1. amorphous Si3N4 with surface densities of 4.3 NH2 and 4.3 NH per nm², reaction N-H* + GeCl4 → N-GeCl3* + HCl, A = 1.16 nm², P = 10 Pa: transition-state theory on HSE06-D3(BJ)//r2SCAN+rVV10 (remark: r2SCAN+rVV10 missed its lab check on sticking probabilities; includes a surface proton's move; its edge-sharing tetrahedra may be unusually reactive; one patch of a glass that a learned potential made; the slab has a lower form) Arrhenius activation energy of the reaction from the adsorbed state at 250 °C 0.75 eV, log k (base 10, k in s⁻¹) for the surface reaction from the adsorbed state at 250 °C 4.8
2. bare Ru(0001) surface, reaction HfCp2Cl2 → C10H9Cl2Hf* + H* (by C-H scission; HfCp2Cl2 = dichlorobis(cyclopentadienyl)hafnium) at a full inhibitor layer of bis(dimethylamino)dimethylsilane (bound by SiMe2(NMe2)2 → SiC6H17N2* + ½ H2; 1.9 per nm²), A = 1.57 nm², P = 10 Pa: transition-state theory on rev-vdW-DF2//r2SCAN+rVV10 (remark: not checked against measurements; an unconfirmed saddle; the inhibitors move aside, over an unknown barrier; with estimated vibrations) Arrhenius activation energy of the reaction from the adsorbed state at 250 °C 1.46 eV, log k (base 10, k in s⁻¹) for the surface reaction from the adsorbed state at 250 °C -1.9, log10 kr (reverse reaction, kr in s⁻¹) at 250 °C 5.1, log10 of the reactive sticking coefficient at 250 °C -15.1
3. bare Cu(100) surface, reaction H2 → H* + H*, A = 1.01 nm², P = 10 Pa: transition-state theory on optB88-vdW//r2SCAN+rVV10 (remark: r2SCAN+rVV10 missed its lab check on barriers) Arrhenius activation energy of the reaction from the adsorbed state at 250 °C 0.35 eV, log k (base 10, k in s⁻¹) for the surface reaction from the adsorbed state at 250 °C 8.7, log10 kr (reverse reaction, kr in s⁻¹) at 250 °C 5.6, log10 of the reactive sticking coefficient at 250 °C -6.9
4. amorphous SiO2 with 4.1 OH per nm², reaction Ru(chd)(CO)3 → Ru(chd)(CO)2* + CO (Ru(chd)(CO)3 = tricarbonyl(1,3-cyclohexadiene)ruthenium), 1.45 nm² cell, gas at 10 Pa: transition-state theory on rev-vdW-DF2//r2SCAN+rVV10 (remark: this method missed its lab check on sticking probabilities; a lower path may exist; one patch of a glass that a learned potential made; the slab has a lower form; with estimated vibrations) Arrhenius activation energy of the reaction from the adsorbed state at 250 °C 1.78 eV, log k (base 10, k in s⁻¹) for the surface reaction from the adsorbed state at 250 °C -2.3, log10 kr (reverse reaction, kr in s⁻¹) at 250 °C 11.2, log10 of the reactive sticking coefficient at 250 °C -14.6
5. bare Mo(110), reaction Mo(NMe2)4 → C8H23MoN4* + H* (by C-H scission; Mo(NMe2)4 = tetrakis(dimethylamido)molybdenum), 1.12 nm² cell, gas at 10 Pa: transition-state theory on optB88-vdW//r2SCAN+rVV10 (remark: r2SCAN+rVV10 missed its lab check on sticking probabilities; other bonds change too; the adsorbed molecule has a nearly broken bond; with estimated vibrations) Arrhenius activation energy of the reaction from the adsorbed state at 250 °C 0.40 eV, log k (base 10, k in s⁻¹) for the surface reaction from the adsorbed state at 250 °C 9.2
6. pristine C54-TiSi2(001), reaction HfCl4 → HfCl3* + Cl* at a full inhibitor layer of bis(dimethylamino)dimethylsilane (bound by SiMe2(NMe2)2 → SiC4H12N* + C2H6N*; 1.3 per nm²), A = 1.57 nm², P = 10 Pa: transition-state theory on optB88-vdW//r2SCAN+rVV10 (remark: not checked against measurements; from a constrained structure, not a true saddle; other bonds change too; the rate leaves out the wait in a deeper state, so may be far too fast; the slab has a lower form; the top may be a constrained point on the way into the layer; with estimated vibrations) Arrhenius activation energy of the reaction from the adsorbed state at 250 °C 0.20 eV, log k (base 10, k in s⁻¹) for the surface reaction from the adsorbed state at 250 °C 11.6, log10 kr (reverse reaction, kr in s⁻¹) at 250 °C -13.1, log10 of the reactive sticking coefficient at 250 °C -2.5
7. bare W(110), reaction Mo(PhEt)2 → C16H19Mo* + H* (by C-H scission; Mo(PhEt)2 = bis(ethylbenzene)molybdenum) at a full inhibitor layer of 3-hexyne (bound by hexyne → C6H9* + ½ H2; 3.4 per nm²), 1.48 nm² cell, gas at 10 Pa: transition-state theory on optB88-vdW//r2SCAN+rVV10 (remark: not checked against measurements; with estimated vibrations) Arrhenius activation energy of the reaction from the adsorbed state at 250 °C 1.80 eV, log k (base 10, k in s⁻¹) for the surface reaction from the adsorbed state at 250 °C -5.7, log10 kr (reverse reaction, kr in s⁻¹) at 250 °C 8.2
8. bare TiN(100), reaction MoO2Br2 → MoO2Br* + Br* at a full inhibitor layer of bis(dimethylamino)dimethylsilane (bound by SiMe2(NMe2)2 → SiC4H12N* + C2H6N*; 1.1 per nm²), less one molecule per cell,, 1.78 nm² cell, gas at 10 Pa: transition-state theory on optB88-vdW//r2SCAN+rVV10 (remark: not checked against measurements; its electronic state is in doubt; with estimated vibrations) Arrhenius activation energy of the reaction from the adsorbed state at 400 °C 0.72 eV, log k (base 10, k in s⁻¹) for the surface reaction from the adsorbed state at 400 °C 7.8, log10 kr (reverse reaction, kr in s⁻¹) at 400 °C 11.0, log10 of the forward turnover frequency in s⁻¹ at 400 °C, neglecting the reverse reaction 4.1
9. amorphous HfO2 with 6.7 OH per nm², reaction [C6H13S]* + Hf(NMe2)4 → NMe2* + [C6H13S]Hf(NMe2)3 (Hf(NMe2)4 = tetrakis(dimethylamido)hafnium) at a full inhibitor layer of hexanethiol (bound by HexSH + OH* → C6H13S* + H2O; 4.2 per nm²), less one molecule per cell,, 1.19 nm² cell, gas at 10 Pa: transition-state theory on HSE06-D3(BJ)//r2SCAN+rVV10 (remark: not checked against measurements; from a constrained structure, not a true saddle; one patch of a glass that a learned potential made; the constraint may raise the top; with estimated vibrations) Arrhenius activation energy of the reaction from the adsorbed state at 250 °C 1.12 eV, log k (base 10, k in s⁻¹) for the surface reaction from the adsorbed state at 250 °C -1.2, log10 of the reactive sticking coefficient at 250 °C -13.6
10. amorphous MoO3 with 4.1 OH per nm² (a model of molybdenum's native oxide), reaction O-H* + MoO2Cl2 → O-MoO2Cl* + HCl, 1.46 nm² cell, gas at 10 Pa: transition-state theory on rev-vdW-DF2//r2SCAN+rVV10 (remark: this method missed its lab check on sticking probabilities; an upper limit; from a constrained structure, not a true saddle; one patch of a glass that a learned potential made; with estimated vibrations) Arrhenius activation energy of the reaction from the adsorbed state at 250 °C 0.92 eV, log k (base 10, k in s⁻¹) for the surface reaction from the adsorbed state at 250 °C 4.3, log10 of the reactive sticking coefficient at 250 °C -7.1
11. a-Al2O3 with an OH site density of 7.2 sites/nm², reaction O-H* + MoOCl4 → O-MoOCl3* + HCl at a full inhibitor layer of bis(dimethylamino)dimethylsilane (bound by SiMe2(NMe2)2 + H* → SiC4H12N* + C2H7N; 1.8 per nm²), less one molecule per cell,, A = 1.11 nm², P = 10 Pa: transition-state theory on optB88-vdW//r2SCAN+rVV10 (remark: not checked against measurements; one patch of a glass that a learned potential made; the slab has a lower form; with estimated vibrations) Arrhenius activation energy of the reaction from the adsorbed state at 400 °C 0.06 eV, log k (base 10, k in s⁻¹) for the surface reaction from the adsorbed state at 400 °C 12.8, log10 of the reactive sticking coefficient at 400 °C 0.0
12. a-TiO2 with an OH site density of 4.1 sites/nm², reaction O-H* + HfCp2Me2 → O-Hf(C5H5)2Me* + CH4 (HfCp2Me2 = bis(cyclopentadienyl)dimethylhafnium), A = 1.46 nm², P = 10 Pa: transition-state theory on rev-vdW-DF2//r2SCAN+rVV10 (remark: this method missed its lab check on sticking probabilities; one patch of a glass that a learned potential made) Arrhenius activation energy of the reaction from the adsorbed state at 250 °C 0.18 eV, log k (base 10, k in s⁻¹) for the surface reaction from the adsorbed state at 250 °C 10.1, log10 kr (reverse reaction, kr in s⁻¹) at 250 °C -10.9, log10 of the reactive sticking coefficient at 250 °C -0.6